DFT results

We ran r2SCAN+rVV10 on PbSnSSe (#10) and found that its energy of formation is -0.57 eV/atom. When WRh2Cu (#139) is calculated with hybrid DFT (HSE06), the energy of formation is -0.21 eV/atom. When HfIr2Zn (#225) is calculated with MS0, the energy of formation is -0.70 eV/atom. When Ag2CdZn3Al2S8 (#1) is calculated with mBEEF (remark: doubtful: it includes the strain energy of another functional's geometry), the energy of formation is -0.87 eV/atom.